First-principles data

Ca3IrGe3 [No. 63]; r²SCAN; colour CIELAB (L*) 75; colour CIELAB (a*) -3; colour CIELAB (b*) 4; colour CIELAB (C*) 5
C5H13N3O5 [No. 4]; r2SCAN+rVV10; electron density of states mass 7.5 m_e; effective density of conduction states at 300 K 5.2e+20 per cm³; distance to the next conduction band 0.00 eV; hole mass 46 m_e; hole density of states mass 17 m_e; effective density of valence states at 300 K 1.7e+21 per cm³
CuC4N10H10Br2 [No. 2]; r2SCAN+rVV10; electrons per atom (filled shells, Cu 3d) 9.4; band centre from the valence band top (filled shells, Cu 3d) -2.23 eV; electrons per atom (filled shells, C 2p) 2.6; band centre from the valence band top (filled shells, C 2p) -5.93 eV; electrons per atom (filled shells, N 2p) 3.4; band centre from the valence band top (filled shells, N 2p) -5.45 eV
Fr5KH6 [No. 12]; r2SCAN+rVV10 shifted to the HSE06 gap; refractive index at long wavelengths 1.79; electronic permittivity 3.19; refractive index at 589 nm 1.87; birefringence at long wavelengths 0.001; birefringence at 589 nm 0.002; Abbe number 10
C15H20O4S [No. 2]; r2SCAN+rVV10; mean Bader charge (C) 0.03 e; mean Bader charge (H) 0.10 e; mean Bader charge (O) -1.28 e; mean Bader charge (S) 2.56 e
Mg6PdIn2 [No. 189]; r²SCAN; interband ε2 (3 eV) 7.8; interband ε2 (5 eV) 2.2
La3Al2Ge2 [Immm]; r²SCAN; mean Bader basin volume (La) 26.1 Å³; mean Bader basin volume (Al) 18.7 Å³; mean Bader basin volume (Ge) 34.0 Å³
U2TaS6 [P21/c]; r²SCAN; volume 21.8 Å³/atom
Lu2Ni3Si5 [No. 72]; r²SCAN; bulk modulus 149 GPa
InAlF4 [No. 140]; r²SCAN; hole mass (in the ab plane) 3.6 m_e; hole mass (along c) 26 m_e
AgMgGaF6 [No. 163]; r²SCAN; electrons per atom (filled shells, F 2p) 5.7; band centre from the valence band top (filled shells, F 2p) -4.30 eV
Sc2IrCu [No. 123]; r²SCAN; electrons per atom (filled shells, Sc 3d) 1.9; band centre from the Fermi level (filled shells, Sc 3d) -2.52 eV; electrons per atom (filled shells, Ir 5d) 8.1; band centre from the Fermi level (filled shells, Ir 5d) -3.16 eV; electrons per atom (filled shells, Cu 3d) 9.7; band centre from the Fermi level (filled shells, Cu 3d) -3.30 eV